Simulation summary

Within r²SCAN, an Os vacancy (VOs) in OsSi (No. 221) (remark: not checked against measurements; uses lower magnetic states in which it wasn't relaxed; an unusually small prefactor, for which the harmonic approximation is untested) is found to have a Vineyard prefactor of 0.081 THz.
Within r²SCAN, the Au adatom on Al/Au-terminated fluorite AuAl2(110) (ideal cut) (remark: not checked against measurements; may depend on the cell's size; this ideal face wouldn't be stable in equilibrium) is found to have a harmonic TST attempt frequency for the [1̄10] hop of 0.36 THz and an unstable-mode frequency at the saddle point, [1̄10] hop (magnitude) of 0.2 THz.
Within r²SCAN, the Si vacancy on Si-terminated C54 TiSi2(111) (ideal cut, with a the shortest axis and c the longest) (remark: not checked against measurements; another, rearranged cut of this plane is lower; the path runs obliquely to this direction) is found to have a harmonic TST attempt frequency for the [1̄10] hop of 14 THz and an unstable-mode frequency at the saddle point, [1̄10] hop (magnitude) of 2.1 THz.
the Al adatom on NiAl(110) (CsCl prototype, Al/Ni termination) (ideal cut) was studied in r²SCAN (remark: not checked against measurements), where its harmonic TST attempt frequency for the [001] hop equals 18 THz and its unstable-mode frequency at the saddle point, [001] hop (magnitude) equals 1.2 THz.